First-principles data

* YLuCl<sub>6</sub>, two-dimensional (2D) nanosheet, biaxial strain ε<sub>∥</sub> = +1.5%: DFT-PBE electron affinity 3.12 eV
* Ge<sub>2</sub>TeSe, two-dimensional (2D) nanosheet: rSCAN (remark: doubtful) electron affinity 3.59 eV
* Sn<sub>2</sub>TiS<sub>6</sub>, two-dimensional (2D) nanosheet: DFT-PBE electron affinity 6.26 eV
* MoSeTe, two-dimensional (2D) nanosheet: DFT-PBEsol electron affinity 3.85 eV
* SnPt<sub>2</sub>Se<sub>6</sub>, two-dimensional (2D) nanosheet, biaxial strain ε<sub>∥</sub> = +1%: DFT-PBEsol electron affinity 4.45 eV
* Mo<sub>2</sub>S<sub>3</sub>Se, two-dimensional (2D) nanosheet, biaxial strain ε<sub>∥</sub> = +1%: vdW-DF-cx (remark: doubtful) electron affinity 4.49 eV
* PtSe2, sheet, on the lattice of PtS2: HSE06@PBE electron affinity 4.08 eV
* Hf2Zr2Se4Te3S, sheet, +2% uniaxial strain along a shortest lattice vector: DFT-HSE06 (remark: doubtful: the step to a band edge, which was taken from another method's bands, may not hold here) electron affinity 4.99 eV